{"compound": "ordered MoS0.25Se1.75", "space_group": "P3m1", "system": "(0001) in-plane biaxial strain of +2%", "method": "rev-vdW-DF2", "hole effective mass (harmonic mean over directions) [m₀]": 0.986, "total energy per atom referenced to zero strain [meV per atom]": 10.25, "average of the two in-plane principal stresses (tension taken as positive) [GPa]": 4.091}
{"compound": "KLaSn2O6", "space_group": "P4/mmm", "system": "-1.5% axial strain in the [001] direction", "method": "GGA-PBEsol", "remark": "doubtful", "hole effective mass (harmonic mean over directions) [m₀]": 1.901}
{"compound": "SnO2", "space_group": "P6_222", "system": "at p = 4 GPa", "method": "MS2", "remark": "doubtful", "hole effective mass (harmonic mean over directions) [m₀]": 8.961}
{"compound": "HfSi5N8", "space_group": "Pm", "method": "GLLB-SC", "hole effective mass (harmonic mean over directions) [m₀]": 1.369}
{"compound": "Ga5AlP4As2", "space_group": "P3m1", "system": "+0.8% axial strain in the [11-20] direction", "method": "WC", "hole effective mass (harmonic mean over directions) [m₀]": 0.163}
{"compound": "ordered Hf0.75Zr0.25O2", "space_group": "Amm2", "system": "-1.6% axial strain in the [010] direction", "method": "GGA-PBEsol", "remark": "doubtful", "hole effective mass (harmonic mean over directions) [m₀]": 1.143}
{"compound": "As2S3", "space_group": "C2/m", "method": "PBE+rVV10L", "hole effective mass (harmonic mean over directions) [m₀]": 0.401}
{"compound": "ordered CsCl0.5Br0.5", "space_group": "P4mm", "method": "GGA-PBEsol", "remark": "doubtful", "hole effective mass (harmonic mean over directions) [m₀]": 1.855}
{"compound": "ordered SnS1.75Se0.25", "space_group": "P3m1", "system": "+4.5% axial strain in the [0001] direction", "method": "PBEsol+D3(BJ)", "hole effective mass (harmonic mean over directions) [m₀]": 0.507}
{"compound": "CaCO3", "space_group": "Pnma", "system": "keeping the PbCO3 lattice", "method": "GGA-PBEsol", "remark": "doubtful", "hole effective mass (harmonic mean over directions) [m₀]": 2.805}
{"compound": "Ga2AlPAs2", "space_group": "I-4m2", "method": "TPSS", "hole effective mass (harmonic mean over directions) [m₀]": 0.182}
{"compound": "KBiZr2O6", "space_group": "Pmm2", "system": "+1.2% uniaxial strain along [010]", "method": "GGA-PBE", "remark": "doubtful", "hole effective mass (harmonic mean over directions) [m₀]": 1.868}
{"compound": "Al3P2As", "space_group": "P3m1", "method": "PBE+D3(BJ)", "hole effective mass (harmonic mean over directions) [m₀]": 0.316, "VRH shear modulus G [GPa]": 44.67, "Hill Young's modulus EH [GPa]": 113.7, "elastic stiffness coefficient c11 [GPa]": 151.9, "elastic stiffness coefficient c12 [GPa]": 53.69}
{"compound": "KCNTe", "space_group": "Pbcm", "method": "WC", "hole effective mass (harmonic mean over directions) [m₀]": 1.597}
{"compound": "MoSeTe", "system": "two-dimensional structure, under an in-plane biaxial strain of +2.4%", "method": "GGA-PBE", "remark": "doubtful", "hole effective mass (harmonic mean over directions) [m₀]": 0.607}
{"compound": "GaAl5P6", "space_group": "Cm", "system": "(100) in-plane biaxial strain of +1%", "method": "LDA", "hole effective mass (harmonic mean over directions) [m₀]": 0.327}